Computed values

With r2SCAN, we obtain for ScBeB (space group P63/mmc) a ΔH_f of -0.40 eV per atom.

With r2SCAN+rVV10, we obtain for CaBrCl (space group Pmn21) a ΔH_f of -2.52 eV per atom.

With PBE, we obtain for Sn4NiSr (space group Cmcm) a ΔH_f of -0.33 eV per atom.

Calculations on BaMgTe2 (space group Pmc21) with r2SCAN+rVV10 yield a ΔH_f of -1.38 eV per atom.

Calculations on WMgCa2O6 (space group R3) with LDA yield a ΔH_f of -3.10 eV per atom.

Calculations on Bi2Pb4O7 (space group C2/m) with r2SCAN+rVV10 yield a ΔH_f of -1.27 eV per atom.

Calculations on Re2BaP2 (space group I4/mmm) with PBEsol yield a ΔH_f of -0.56 eV per atom.

Calculations on PdNaRbP2 (space group Cmcm) with r2SCAN yield a ΔH_f of -0.62 eV per atom.